Computed values

r2SCAN+rVV10 gives an m-Hf0.5Zr0.5O2 (-101) slab in vacuum (P21/c, 8 cation layers) (ordered in alternate Hf and Zr planes, 1×2 simulation cell, zero adsorbate coverage) (remark: not checked against measurements) an effective coordination number in cation layer 1 from the surface, averaged over both faces of 4.8, an effective coordination number in cation layer 2 from the surface, averaged over both faces of 6.8, an effective coordination number in cation layer 3 from the surface, averaged over both faces of 6.9 and an effective coordination number in cation layer 4 from the surface, averaged over both faces of 6.8. r2SCAN+rVV10 predicts that the reaction Si2H6(g) → Si2H5* + H* (dissociative adsorption; Si2H5 goes to the Ge atom and H to the Ga atom) at the two atoms of one dimer (bare Ge and bare Ga) on clean Ge(001)-2×1 (2.56 nm² cell) (remark: not checked against measurements) has a reactant adsorption energy (negative if bound) of -0.55 eV and an overall reaction energy, from the separated reactants to the product of -1.19 eV. HSE06 ΔSCF on r2SCAN geometries gives an O atom (neighbours Ga at 1.90 Å (which has 5 O), In at 2.20 Å (5 O), In at 2.23 Å (6 O), In at 2.34 Å (5 O); 3.64 Å from the defect) at an O vacancy holding one H (charge -1; as H on metal; the missing O was bonded to 1 In and 2 Ga; nearest metals Ga at 1.9 Å, Ga at 2.0 Å, In at 2.2 Å, In at 3.1 Å and Ga at 3.2 Å) in a-In-Ga-O (cation ratio In:Ga = 1:1) (remark: not checked against measurements; a learned potential made the glass; it may ionize in a larger cell; metals trap two of the electrons, and in HSE06 such forms are almost never as stable as charge +1; without the cell's charged background, about 0.2 eV higher per unit of positive charge) a ΔBE(O 1s) relative to the O mean in the defect-free film of -0.56 eV. RPBE predicts that a single Rh adatom on a monolayer of Rh adopting the in-plane lattice of Ir(111) (remark: the same calculation in r2SCAN+rVV10 missed its lab check on metal adatoms; functionals disagree on its spin; the added element's arrangement is assumed) has an E_ads (vs. isolated atom, negative = bound) of -3.574 eV. r²SCAN gives Sb incorporated on the Al sublattice in alpha-Al2O3 (charge state +2) a minimum principal value of the onsite force-constant tensor Φ_ii of the antimony atom of 43.2 eV/Å², an on-site IFC of Sb (intermediate axis) of 48.6 eV/Å² and an on-site IFC of Sb (stiffest axis) of 48.6 eV/Å². PBEsol ΔSCF on r2SCAN geometries gives the Si–O complex (Si_As–O_As) in GaAs (gallium arsenide) (charge 0, atom: Ga with 1 Si at 2.34 Å and 2 As at 2.41 to 2.42 Å, 2.3 Å from the defect) (remark: such values missed their lab check, which had only other elements; one k-point can split like atoms by about 0.3 eV) a Ga 2p binding energy shift with respect to the pristine bulk of 0.08 eV. r²SCAN gives Sc-substituted wurtzite AlN (33.3% cation-site substitution) ((0001)-oriented film at 0% epitaxial strain, biaxial, one Al32Sc16N48 special quasirandom structure, uniform switching through the hexagonal layered (h-BN-type) phase) a P_s along c (ΔP/2) of 111.3 μC/cm2. HSE06 ΔSCF on r2SCAN+rVV10 geometries predicts that an N atom (bonded to 2 C and Ti; one of 2 alike) of intact adsorbed Ti(NMe2)4 on clean Si(100)-p(2×2) surface with asymmetric dimers (θ = 0.85 nm⁻²) (remark: not checked against measurements; partly dissociated, with a bond stretched by over 18%) has a N 1s core-electron binding energy shift ΔCEBE relative to N with 2 C and Ti as bonded neighbours in Ti(NMe2)4 vapour of 0.26 eV. r²SCAN predicts that Sc- and Nb-codoped o-HfO2 (Pca2₁), Sc at 6.25% and Nb at 6.25% of the cation sublattice (zero external stress, one Hf28Sc2Nb2O64 SQS supercell, one domain, index 1 for the long axis and 3 for the polar axis, pointing along P relative to fluorite) (remark: not checked against measurements) has an elastic constant C44 of 94 GPa, an elastic constant C55 of 89 GPa and an elastic constant C66 of 132 GPa. optB88-vdW//rev-vdW-DF2 predicts that CH2NH* dissociation to CH2N* + H* on Si-terminated IrSi(011) (cell axes ordered b < a < c) (remark: the same calculation in rev-vdW-DF2 missed its lab check) has an E_a from the adsorbed reactant of 1.08 eV and an apparent activation energy relative to the gas-phase reactant of -0.55 eV. r2SCAN+rVV10 predicts that a free-standing (011) film of 8 cation layers cut from antipolar orthorhombic (Pbca) ZrO2 (indexed on a 10.1 × 5.3 × 5.1 Å cell, with 3 H2O taken up on each face per 74 Å² cell) (remark: not checked against measurements; sensitive to the arrangement of H) has a mean M–(μ_3-O) bond distance on the face with the higher vacuum energy level of 2.13 Å, a Bader charge averaged over O atoms bound to 3 cations on the face of higher vacuum level of -1.32 e, an average cation–OH bond length for OH coordinated to 1 cation on the higher-vacuum-level face of 1.99 Å, a mean Bader charge on OH coordinated to 1 cation on the higher-vacuum-level side of -0.67 e, an avg. bond length of OH bound to 2 cations (higher-E_vac face) of 2.18 Å and a mean QTAIM charge of OH bonded to 2 cations at the surface with the higher vacuum energy level of -0.70 e. HSE06 (partly with r2SCAN force constants) + T-matrix predicts that Nb incorporated on the Hf sublattice in monoclinic HfO2 (charge state +1) (remark: not checked against measurements; the defect's scattering is probably a little low; a weak resonance can come from the cell's size; the host's anharmonic force constants fit less well than usual) has a frequency of resonant phonon scattering of 8.2 THz. r²SCAN predicts that interstitial O in a non-crystalline In-Ga-Zn mixed oxide (In:Ga:Zn = 3:2:1 by moles of metal) (charge 0, as a peroxide ion, with O bonded to Ga at 1.91 Å, In at 2.16 Å, and O bonded to Zn at 1.98 Å, Ga at 2.01 Å) (remark: a learned potential made the glass) has an internuclear separation of the bonded O–O pair of 1.466 Å, a highest defect-mode frequency in the harmonic, fixed-host approximation of 910 1/cm and an average partial charge of that oxygen from Bader analysis of -0.71 e. rev-vdW-DF2 gives the reaction Al(N(CH3)2)2(acac)* → Al(N(CH3)2)2* + acac* on Al/Co-terminated CoAl(110) (acac: acetylacetonate) (remark: this method missed its lab check) an E_a from the adsorbed reactant of 0.76 eV and an apparent activation energy relative to the gas-phase reactant of -1.83 eV. r²SCAN predicts that an O vacancy in an O-enriched stack of amorphous Al2O3 between Mo(110) electrodes, 6.2 extra O per nm² (in a-Al2O3, 7.5 Å from the outermost atomic plane of the electrode at interface 2, coordinated by 3 Al, 8.9×10¹³ cm⁻²) (remark: one site in one model; includes a wider rearrangement of the stack; a lone defect's would differ; not checked against measurements) has an E_f(E_F,electrode) relative to molecular O2 of 6.59 eV, an O scavenging energy, site to electrode interstitial (negative if favorable) of 5.46 eV and an interface segregation energy of O from this site, nearer interface (negative if favourable) of 2.48 eV. r2SCAN+rVV10//rev-vdW-DF2 gives the dissociation of SiH2I2* into SiH2I* and I* on the Si-terminated (112) surface of tetragonal MoSi2 precovered with 16.9 Si/nm² (1.24 nm² of surface per periodic cell) (remark: the same calculation in rev-vdW-DF2 missed its lab check on clean surfaces' barriers; the layer has a lower arrangement that the search missed; the surface itself rearranges; counts from the reactant's rearranged layer) an apparent activation energy relative to the gas-phase reactant of -0.44 eV and a ΔE_TS relative to the clean surface (gas-phase reference for both) of -0.01 eV. r2SCAN+rVV10 gives the reaction N-H* + SiMe2(NMe2)2 → N-SiMe(NMe2)2* + CH4 (first ligand exchange) on β-Si3N4(0001) substrate with reactive-site densities of 6.0 NH2/nm² and 6.0 NH/nm² (cell cross-section 1.50 nm² parallel to the surface) (remark: this method missed its lab check on barriers) an activation energy with respect to the adsorbed reactant of 2.66 eV, a TS energy vs. separated reactants of 2.06 eV, an E_b,rev referenced to the adsorbed products of 3.39 eV and a ΔE‡_overall, largest rise from any state to a subsequent one, desorption step included of 2.66 eV. rev-vdW-DF2 on r2SCAN+rVV10 geometries gives one Au atom on free-standing single-layer h-BN from which one hexagonal ring of six atoms is removed (remark: the same calculation in r2SCAN+rVV10 missed its lab check) a depth of the deepest binding site below the free-atom energy (positive if bound) of 3.92 eV and an energy change from an adatom on the pristine sheet to the most stable site of -3.55 eV. transition-state theory on r2SCAN+rVV10 predicts that tetrakis(ethylmethylamido)hafnium adsorbed on a full inhibitor layer of 3-hexyne (bound by hexyne → C6H9* + ½ H2; 3.2 per nm²), less one molecule per cell, on clean Ru(0001) surface (cell footprint 1.57 nm²) (remark: not checked against measurements; with estimated vibrations) has a log10[k_des,mol (s⁻¹)] at 150 °C of 12.7. rev-vdW-DF2 gives the step Co(CH3NC(CH3)NCH2)* → Co* + CH3NC(CH3)NCH2* on the (100) face of CoSi, Co/Si-terminated (remark: this method missed its lab check) an E_a from the adsorbed reactant of 0.75 eV. r²SCAN gives an O atom (bonded to 1 In, 1 Ga and 2 Zn; 3.71 Å from the defect) at interstitial H (charge +1; as a hydroxyl; nearest metals Ga at 2.3 Å, Ga at 2.6 Å, In at 2.8 Å, In at 3.1 Å and In at 3.1 Å) in a-InGaZnO4 cooled at a rate of 3 × 10¹² K/s (remark: not checked against measurements; a learned potential made the glass; without the cell's charged background, about 0.2 eV higher per unit of positive charge; with the core hole its sign may differ) an O 1s BE shift (initial state only) vs. mean O BE of the defect-free film of -0.59 eV and an initial-state contribution to the O 1s binding energy shift, referenced to the same atom with no defect present of 0.03 eV. ωB97M-V/SMD//B3LYP-D4 with no outer waters gives [Zr(C2H3O2)(OH)(H2O)6]²⁺ in aqueous solution (dodecahedral, singlet, ligand bound by 1 carboxyl O; ligand, in any protonation state: acetate) a WBI(Zr–O_carboxyl) of 0.58, a WBI(Zr–OH) of 0.93, a WBI_min(Zr–OH2) of 0.31 and a highest WBI among the Zr–H2O bonds of 0.36. transition-state theory on HSE06-D3(BJ)//r2SCAN+rVV10 predicts that MoO2Cl2 adsorbed on a full inhibitor layer of butanethiol (bound by BuSH → C4H9S* + H*; 0.7 per nm²) on dried amorphous SiO2 with 1.4 × 10¹⁴ free OH/cm² and strained, exposed surface Si (cell footprint 1.45 nm²) (remark: not checked against measurements; one patch of a glass that a learned potential made; the slab has a lower form; with estimated vibrations) has an Arrhenius parameter E_a of molecular desorption at 400 °C of 0.66 eV, a log10[k_des,mol (s⁻¹)] at 250 °C of 10.0, a log10[k_des,mol (s⁻¹)] at 400 °C of 11.5 and a log10[k_des,mol (s⁻¹)] at 550 °C of 12.4. r²SCAN gives calcium and niobium co-doped ZrO2, monoclinic P21/c polymorph, 3.12% and 6.25% of cation sites respectively (unstressed, disorder represented by a single Zr29Nb2CaO64 quasirandom cell) a one third of the trace of the static dielectric tensor at fixed strain of 21.1, a smallest principal static relative permittivity, strain-clamped of 16.9, an intermediate principal value of the clamped static dielectric tensor of 22.2 and a largest principal low-frequency dielectric constant, clamped (fixed strain) of 24.0.